W2CuPt (P4/mmm)
functional: DFT-HSE06
formation energy: 0.2 eV atom⁻¹

MoNbCSn (P-3m1)
functional: DFT-HSE06
remark: doubtful: it includes the strain energy of another functional's geometry
formation energy: -0.3 eV atom⁻¹

Ge3Si2C (P3m1)
functional: SG4
formation energy: 0.3 eV atom⁻¹

PtIr2CuAl4 (P4mm)
functional: DFT (LDA)
remark: doubtful: it includes the strain energy of another functional's geometry
formation energy: -0.8 eV atom⁻¹

Ru3Mo3N4 (P4mm)
functional: vdW-DF-cx
remark: doubtful: it includes the strain energy of another functional's geometry
formation energy: -0.1 eV atom⁻¹

VNb2 (P-3m1)
functional: PET-OMat-S (machine-learned potential)
formation energy: 0.1 eV atom⁻¹

BaCaV2Ni2Sb4 (C222)
functional: AM05
remark: doubtful: it includes the strain energy of another functional's geometry
formation energy: -0.3 eV atom⁻¹

Hf2MnRh (P4/mmm)
functional: DFT-HSE06
formation energy: -0.4 eV atom⁻¹

TiMoN (P4/mmm)
functional: PET-OMat-S (machine-learned potential)
formation energy: -0.9 eV atom⁻¹

KGeSb (P63mc)
functional: DFT-r2SCAN
formation energy: -0.3 eV atom⁻¹

CuAgSi2N2O2 (Pm)
functional: DFT-HSE06
formation energy: -1.3 eV atom⁻¹

BeCd2S2Se (Imm2)
functional: PET-OMAD-S (machine-learned potential)
formation energy: -0.7 eV atom⁻¹